Computed values

## the reaction BHF2* → BF2* + H* on Mo(321)
rev-vdW-DF2 results
B-H distance in the transition state (breaking bond): 1.77 Å
magnitude of the transition state's imaginary frequency (rigid slab): 699 cm-1
net Bader charge on the adsorbate in the transition state: -0.75 e
zero-point correction to the forward barrier: -0.08 eV